Calculated properties

With PET-OMAD-S (machine-learned potential), we obtain for monoclinic ordered Mg$_{0.75}$Zn$_{0.25}$Se$_{0.75}$S$_{0.25}$ (space group No. 8) an energy of mixing from Mg3ZnSe4 and Mg3ZnS4 in the Cm structure of 6.409 meV/atom.

Calculations on monoclinic ordered Mg$_{0.75}$Zn$_{0.25}$Se$_{0.5}$S$_{0.5}$ (space group No. 8) with GGA-PBE yield an energy of mixing from Mg3ZnSe4 and Mg3ZnS4 in the Cm structure of 9.499 meV/atom.